Simulation summary

r²SCAN run on tetragonal RuIrScB2 (No. 119) finished: formation energy = -0.65 eV per atom
LAK run on HfSiC2 (Pmc21) (remark: doubtful: it includes the strain energy of another functional's geometry) finished: formation energy = -0.24 eV per atom
MEAM (force field) run on hcp Al (No. 194), shear strain of +3.6% between the [0001] and [11-20] directions finished: energy relative to the unstrained cell = 1.808 meV/atom, shear stress = 0.964 GPa
PBE0 run on monoclinic ScLuC3N6 (No. 8) finished: computed smallest direct gap = 4.235 eV, median energy of the optical transitions = 8.815 eV
BEEF-vdW run on tetragonal Pd2UGe2 (No. 139) (remark: not the ground state) finished: net magnetic moment = 0.54 μB per atom
r²SCAN run on zinc blende MgSe (No. 216) finished: mean electron effective mass = 0.21 electron masses
HSE06 run on GaInPAs (I-4m2) finished: formation energy = -0.38 eV per atom
TM run on L12 PtNi3 (Pm-3m) finished: density of states within about 0.2 eV of the Fermi level = 1.380 states/eV per atom, mean Fermi velocity = 2.751 10⁵ m/s, spin polarisation near the Fermi level = -68.81 %, largest spin moment on one atom = 0.762 μB